Computed values

AlMn8NbHf2 in #156, neutral Al-on-Hf antisite defect (Al_Hf) (next to 3 Al, 12 Mn and 1 Nb), 36-atom cell by DFT-r2SCAN (remark: doubtful) -> density of states within about 0.4 eV of the Fermi level 0.877 states/eV per atom, spin polarisation near the Fermi level 9.06 %, net spin moment of the cell 10.84 μB, largest spin moment on one atom 2.599 μB
Mn2CrSi in #225, Ti replacing Mn (Ti_Mn), 1 in 16 by DFT-r2SCAN -> density of states within about 0.4 eV of the Fermi level 0.670 states/eV per atom
Ta5Ge in #65 by OFR2 -> density of states within about 0.4 eV of the Fermi level 0.790 states/eV per atom
WTaS2Te2 in #187 by r2SCAN+D3(BJ) (remark: doubtful: a reported test of magnetic order or of stability may not show what is said of it) -> density of states within about 0.4 eV of the Fermi level 0.625 states/eV per atom
RbO8 in #12, neutral Rb vacancy (V_Rb), 36-atom cell by DFT-HSE06 -> density of states within about 0.4 eV of the Fermi level 0.196 states/eV per atom
CoPdNi6 in Cmmm, neutral Co-on-Ni antisite (site 2 of 3), 32-atom cell by DFT-r2SCAN -> density of states within about 0.4 eV of the Fermi level 1.029 states/eV per atom, spin polarisation near the Fermi level -73.18 %, net spin moment of the cell 27.29 μB, largest spin moment on one atom 1.993 μB
NiTiAs in #62 by DFT-PBEsol -> density of states within about 0.4 eV of the Fermi level 0.713 states/eV per atom
B2 RuV by AM05 -> density of states within about 0.4 eV of the Fermi level 1.695 states/eV per atom
SnO, N replacing O (N_O) in a sheet, 25% N by DFT (LDA) -> density of states within about 0.4 eV of the Fermi level 0.428 states/eV per atom
Al5PdZr in #123, Ni replacing Al (Ni_Al) (11-fold site), 1 in 20 by DFT-r2SCAN -> density of states within about 0.4 eV of the Fermi level 0.298 states/eV per atom
BiCa8Sb5 in #82 by DFT (LDA) -> density of states within about 0.4 eV of the Fermi level 0.618 states/eV per atom
Ta2NbMo2S10 in P1, I substituting for S (site 5 of 10), 1 in 20 by rVV10 -> density of states within about 0.4 eV of the Fermi level 0.417 states/eV per atom
SnZn8Cu4 in #12, Cd replacing Zn (Cd_Zn) (14-fold site), 1 in 16 by HISS -> density of states within about 0.4 eV of the Fermi level 0.239 states/eV per atom
Cu2GeS3 in #44 by TM -> density of states within about 0.4 eV of the Fermi level 0.126 states/eV per atom
C15 Cr2Ta, Au replacing Cr (Au_Cr), 1 in 16 by DFT-HSE06 -> density of states within about 0.4 eV of the Fermi level 0.584 states/eV per atom
BiSc4S2 in #11, As replacing Bi (As_Bi), 1 in 4 by DFT-r2SCAN -> density of states within about 0.4 eV of the Fermi level 0.546 states/eV per atom
MoSi7C8 in #119, B replacing Si (B_Si) (site 1 of 2), 1 in 14 by TM -> density of states within about 0.4 eV of the Fermi level 0.125 states/eV per atom, spin polarisation near the Fermi level 47.11 %, net spin moment of the cell 2.97 μB, largest spin moment on one atom 1.105 μB
FeNi6Ag in P4/mmm by DFT-r2SCAN -> density of states within about 0.4 eV of the Fermi level 0.784 states/eV per atom, spin polarisation near the Fermi level -63.81 %, largest spin moment on one atom 3.075 μB
W3ReS2Se6 in Pm, neutral Se vacancy (site 1 of 6), 24-atom cell by r2SCAN+rVV10 (remark: doubtful: the cells may differ in a second way, such as a distortion that only some of them made, so their differences needn't come from the stated change) -> density of states within about 0.4 eV of the Fermi level 0.252 states/eV per atom
Pd2Ti in #139, Ga replacing Pd (Ga_Pd), 1 in 18 by HISS -> density of states within about 0.4 eV of the Fermi level 0.330 states/eV per atom
InCu in #12, Pb replacing In (Pb_In) (next to 6 Cu and 6 In), 1 in 15 by DFT (LDA) -> density of states within about 0.4 eV of the Fermi level 0.270 states/eV per atom
Pd4TeSe3I8 in #8 by r2SCAN+D3(BJ) -> density of states within about 0.4 eV of the Fermi level 0.220 states/eV per atom
PtAg3 in P-6m2, Ga substituting for Pt, 1 in 9 by r2SCAN+rVV10 -> density of states within about 0.4 eV of the Fermi level 0.324 states/eV per atom
RhScSi3 in #65, Pt replacing Rh (Pt_Rh), 25% Pt by DFT-r2SCAN -> density of states within about 0.4 eV of the Fermi level 0.350 states/eV per atom
Y5As3 in #162, Pb replacing As (Pb_As), 1 in 18 by AM05 -> density of states within about 0.4 eV of the Fermi level 0.730 states/eV per atom
IrZrSb in #111 by DFT-r2SCAN -> density of states within about 0.4 eV of the Fermi level 0.246 states/eV per atom, shear modulus (Hill average) 65.45 GPa, Young's modulus (Hill average) 171.3 GPa, elastic constant C11 246.9 GPa, elastic constant C12 101.6 GPa, elastic constant C13 100.8 GPa
Fe2CuAgO4 in #187 by DFT-PBEsol (remark: doubtful: it relaxed to a cell whose proportions differ from the given one's by over 8%) -> density of states within about 0.4 eV of the Fermi level 0.645 states/eV per atom, spin polarisation near the Fermi level -83.30 %, largest spin moment on one atom 0.980 μB
Pt6Cu5Al in C2/m, Zn substituting for Cu (site 3 of 3), 1 in 15 by optB88-vdW -> density of states within about 0.4 eV of the Fermi level 0.527 states/eV per atom
Ni3IrSc2 in #166, Mn replacing Sc (Mn_Sc), 1 in 8 by DFT-PBEsol -> density of states within about 0.4 eV of the Fermi level 0.891 states/eV per atom, spin polarisation near the Fermi level -6.61 %, net spin moment of the cell 4.698 μB, largest spin moment on one atom 3.776 μB
infinite-layer CuSrO2, Sb replacing Cu (Sb_Cu), 12.5% Sb by DFT-r2SCAN -> density of states within about 0.4 eV of the Fermi level 0.171 states/eV per atom
Ti2CaO4 in #63, Y replacing Ca (Y_Ca), 1 in 6 by HISS (remark: doubtful: the cell isn't fully relaxed) -> density of states within about 0.4 eV of the Fermi level 0.105 states/eV per atom
Ga6Pd5NiHf6 in #143, far pair by HISS -> density of states within about 0.4 eV of the Fermi level 0.240 states/eV per atom